Simulation summary

We ran r²SCAN+rVV10 on RhSnS in P2$_1$/c, monoclinic and found that its mass density is 7.58 g cm⁻³, its energy above the convex hull of competing phases is -14 meV atom⁻¹ and its E$_{coh}$ per atom is 4.76 eV atom⁻¹.
When KNbF6 in P42/mcm is calculated with r²SCAN, the mass density is 3.05 g cm⁻³, the energy above the convex hull of competing phases is -36 meV atom⁻¹ and the E$_{coh}$ per atom is 4.97 eV atom⁻¹.
We ran r²SCAN on rhodium dihydride in Fm$\bar{3}$m, cubic and found that its mass density is 8.60 g cm⁻³, its E$_{coh}$ per atom is 3.37 eV atom⁻¹ and its density of states at the Fermi level is 0.245 per eV per atom.
We ran r²SCAN on monoclinic CaSi$_2$O$_5$ and found that its mass density is 3.64 g cm⁻³, its energy above the convex hull of competing phases is 61 meV atom⁻¹ and its E$_{coh}$ per atom is 6.32 eV atom⁻¹.
We ran r²SCAN on KScOCl2 in P4/mmm and found that its mass density is 2.63 g cm⁻³ and its energy above the convex hull of competing phases is 241 meV atom⁻¹.
When LiMnGaAs$_2$ in P$\bar{4}$m2, tetragonal is calculated with r²SCAN, the mass density is 4.43 g cm⁻³ and the E$_{coh}$ per atom is 3.18 eV atom⁻¹.
We ran r²SCAN+rVV10 on Sr$_2$BN$_2$I in P$\bar{6}$m2, hexagonal and found that its mass density is 4.09 g cm⁻³, its energy above the convex hull of competing phases is 16 meV atom⁻¹ and its E$_{coh}$ per atom is 5.04 eV atom⁻¹. As measured, Sr2BN2I (monoclinic) has a density of 3.936 g/cm³ (calculated from X-ray cell).
We ran r²SCAN+D4 on antimony telluride in C2/m, monoclinic and found that its mass density is 6.16 g cm⁻³ and its energy above the convex hull of competing phases is 40 meV atom⁻¹. Experiment gives Sb2Te3 (R-3m) a density of 6.44 g/cm³ (298 K).
We ran r²SCAN+rVV10 on Tl$_2$SnSb$_2$Te$_6$ in P$\bar{3}$, trigonal and found that its mass density is 6.53 g cm⁻³, its energy above the convex hull of competing phases is 58 meV atom⁻¹ and its E$_{coh}$ per atom is 2.79 eV atom⁻¹.
We ran r²SCAN on Ca2TiReO6 in P-1 and found that its mass density is 5.55 g cm⁻³ and its E$_{coh}$ per atom is 6.14 eV atom⁻¹.
When Li14Si5 in R3m is calculated with PBE, the mass density is 1.45 g cm⁻³, the energy above the convex hull of competing phases is 9 meV atom⁻¹, the E$_{coh}$ per atom is 2.64 eV atom⁻¹ and the density of states at the Fermi level is 0.14 per eV per atom.
We ran r²SCAN on SrNi$_2$ in Fd$\bar{3}$m, cubic and found that its mass density is 6.85 g cm⁻³, its energy above the convex hull of competing phases is 136 meV atom⁻¹, its E$_{coh}$ per atom is 3.60 eV atom⁻¹ and its density of states at the Fermi level is 0.83 per eV per atom.